First-principles data

a bilayer of GaSe-type Ga2SSe (S-Ga-Ga-Se from the bottom) on PtSe2 midway between AbC AbbA and AbC BccB stacking, sites lettered from the bottom, anions in capitals, strained to a common lattice by HSE06-D3(BJ) on r2SCAN+rVV10 geometries (remark: not checked against measurements; sensitive to the layer spacing, which this method didn't relax) => energy relative to AbC AbbA stacking 33.29 meV per unit cell
a bilayer of GaSe-type Ga2SeTe (Se-Ga-Ga-Te from the bottom) on ZrSe2 midway between AbC AbbA and AbC BccB stacking, sites lettered from the bottom, anions in capitals, strained to a common lattice by optB86b-vdW (remark: not checked against measurements; rough, as the gap is nearly or fully closed; sensitive to the choice of valence shells) => energy relative to AbC AbbA stacking 28.45 meV per unit cell, interlayer spacing between the facing atomic planes 3.220 Å
bilayer of GaSe-type GaInSe2 (Se-In-Ga-Se from the bottom) on SnSe2 in AbC BccB stacking, stacking written from the bottom layer up, anion sites capitalized, lattice mismatch fully accommodated by strain by rev-vdW-DF2 (remark: not checked against measurements; sensitive to the choice of valence shells) => energy relative to AbC AbbA stacking 8.24 meV per unit cell, interlayer spacing between the facing atomic planes 3.066 Å
bilayer of GaSe-type GaInS2 (S-In-Ga-S from the bottom) on ZrS2 midway between AbC AbbA and AbC BccB stacking, stacking written from the bottom layer up, anion sites capitalized, lattice mismatch fully accommodated by strain by rev-vdW-DF2 (remark: not checked against measurements) => energy relative to AbC AbbA stacking 20.62 meV per unit cell, interlayer spacing between the facing atomic planes 3.082 Å, electrostatic potential step (vacuum above minus below) 389.6 mV
a bilayer of GaSe-type GaInS2 (S-In-Ga-S from the bottom) on SnSe2 midway between AbC AbbA and AbC BccB stacking, sites lettered from the bottom, anions in capitals, strained to a common lattice by rev-vdW-DF2 (remark: not checked against measurements; sensitive to the choice of valence shells) => energy relative to AbC AbbA stacking 19.20 meV per unit cell, interlayer spacing between the facing atomic planes 3.135 Å